r²SCAN gives Pd5Bi [Cmme] a ΔH_f of -0.18 eV per atom.

GGA-PBE predicts that cubic Tl2SiF6 [Fm-3m] has a ΔH_f of -2.65 eV per atom.

r2SCAN+rVV10 predicts that CuNbI6 [P2/m] has a ΔH_f of -0.41 eV per atom.

r²SCAN gives Zn2PN3 [Cmc21] a ΔH_f of -0.55 eV per atom.

r²SCAN gives Li2BeO2 [Fdd2] a ΔH_f of -2.31 eV per atom.

GGA-PBE predicts that CeRu5Al4 [C2/m] has a ΔH_f of -0.55 eV per atom.

r2SCAN+rVV10 predicts that BaSr2Te4 [Immm] has a ΔH_f of -1.67 eV per atom.

r²SCAN predicts that Sc2Ir3Cu6Zn6 [I4/mmm] has a ΔH_f of -0.34 eV per atom.